DFT results

HSEsol run on Al8PtAgGd2Ge4 (C2/m, #12) finished: calculated bandgap = 0.00 eV
vdW-DF3-opt2 run on P (phosphorus) (R-3m, #166), initialized in the C2/m phase finished: calculated bandgap = 0.00 eV; vs expt.: P (black phosphorus): band gap = 0.3 eV (layered)
B3LYP run on CaV2O6 (C2/m) finished: calculated bandgap = 4.15 eV
rev-vdW-DF2 run on MoZrHfS6 (P-31m, #162) finished: formation enthalpy = -1.33 eV atom⁻¹
PBE run on Ni9HoSi2 (I4_1/amd, #141) finished: formation enthalpy = -0.49 eV atom⁻¹
BEEF-vdW run on AgNbGe2 (P4/nmm, #129) finished: density of states within about 0.2 eV of the Fermi energy = 0.364 states/eV per atom
AM05 run on V2Ti2C3N (R-3m, #166) finished: calculated bandgap = 0.00 eV
PBEsol run on RbAuF4 (rubidium tetrafluoroaurate) (P4/mmm, #123), 2.5 GPa finished: density of states within about 0.2 eV of the Fermi energy = 0.151 states/eV per atom
r2SCAN run on Ni3Pt5 (R-3m, #166) finished: magnetic moment = 0.48 Bohr magnetons per atom
PBEsol run on CuGeSe2 (R-3m) finished: formation enthalpy = -0.14 eV atom⁻¹; vs expt.: CuGeSe2 (phase not stated): formation enthalpy = -129 kJ/mol (298 K, EMF)
LDA run on CrFeSr2Se6 (Fm-3m, #225) finished: density of states within about 0.2 eV of the Fermi energy = 0.948 states/eV per atom, spin polarisation in the vicinity of the Fermi level = 13.62 %, largest local magnetic moment (spin contribution) = 2.558 μB
MS-B86bl run on In9CuAg2 (C2/m, #12) finished: density of states within about 0.4 eV of the Fermi energy = 0.364 states/eV per atom
HSE06 run on CuZn7O8 (P4/mmm, #123), biaxially strained by -1% in the (110) plane finished: magnetic moment = 0.06 Bohr magnetons per atom
PET-MAD-S 1.6 (machine-learned potential) run on InScY2N4 (I-4m2, #119) finished: C44 = 114.5 GPa, Poisson's ratio νH in the Hill approximation = 0.234, speed of sound (longitudinal, polycrystalline) = 7.299 km s⁻¹, isotropic aggregate VS = 4.301 km s⁻¹, Debye temperature derived from elastic moduli = 597.4 K
MACE-MPA-0 (machine-learned potential) run on InNiSr (Pnma, #62) finished: formation enthalpy = -0.25 eV atom⁻¹
LDA run on defect chalcopyrite cadmium aluminum selenide, ε_biax = +1.6% in the (001) plane, all other strains zero (remark: doubtful) finished: hole effective mass (harmonic mean over directions) = 0.398 m_e
PBEsol run on NiCr3N (P-4m2, #115) finished: density of states within about 0.4 eV of the Fermi energy = 1.238 states/eV per atom, Voigt–Reuss–Hill shear modulus = 110.9 GPa, Hill Young's modulus EH = 294.5 GPa, C11 = 551.2 GPa, C12 = 149.9 GPa, C13 = 164.2 GPa
HSE06 run on Al2InN2As (P3m1, #156) finished: density of states within about 0.2 eV of the Fermi energy = 0.064 states/eV per atom
CHGNet 0.3.0 (machine-learned potential) run on Fe2Se3O12 (P2_1/c, #14) (remark: not the ground state) finished: atomic volume = 14.2 A^3/atom
r2SCAN run on In5PAs3Sb (Imm2, #44) finished: atomic volume = 29.2 A^3/atom
r2SCAN run on ZrCaN2 (P4/nmm, #129) finished: Voigt–Reuss–Hill shear modulus = 28.79 GPa, Hill Young's modulus EH = 80.06 GPa, Poisson's ratio νH in the Hill approximation = 0.390
SG4 run on Cd2SnGeP4 (P1) finished: formation enthalpy = -0.01 eV atom⁻¹
EAM (force field) run on Cu2AgNi (P2/m, #10), biaxially strained by -1% in the (100) plane finished: atomic volume = 13.2 A^3/atom
r2SCAN run on kotulskite (palladium monotelluride), [0001], [1-100] shear strain component = +1.12% finished: avg. NN distance rNN = 2.798 Å, distance from palladium to the closest atom in its first coordination shell = 2.796 Å, longest Pd bond length in the first coordination shell = 2.870 Å